Simulation summary

r2SCAN ΔSCF on r2SCAN+rVV10 geometries run on bare W(110), surface W atom (bonded to 10 W, and to Mo and Cl of the adsorbate; level with the adsorbate-free surface's top heavy atom; one of 2 alike) beside the adsorbed product of the step MoCl3* → MoCl2* + Cl* (earlier: MoCl5 dissociates at its bond to Cl, then the fragment gives Cl to the face), coverage 0.88 per nm² (remark: its lab check passed, but had no case like this; one Cl had left the Mo atom beforehand, which the equation doesn't show; the product may have lower forms) finished: core-level W 4f7/2 binding energy (from the Fermi level, calibrated to one measured line) = 31.27 eV, core-level W 4f7/2 binding-energy shift (relative to the substrate's own line) = -0.12 eV, initial-state part of the W 4f7/2 shift (relative to the substrate's own line) = -0.09 eV, final-state (screening) part of the W 4f7/2 shift (relative to the substrate's own line) = -0.03 eV